## ScCuOSe [P4/nmm]
DFT-PBEsol results
average volume per atom: 14.4 Å^3/atom

## intermetallic W$_{2}$Ni [Cmmm]
DFT-PBEsol results
average DOS within approximately ±0.2 eV of the Fermi level: 0.721 states/eV per atom
polycrystalline shear modulus in the Voigt-Reuss-Hill approximation: 96.23 GPa
Young's modulus E in the Hill approximation: 260.0 GPa
ν$_{H}$: 0.351
longitudinal sound speed in the polycrystalline material: 4.971 km/s
shear sound speed (polycrystalline): 2.382 km/s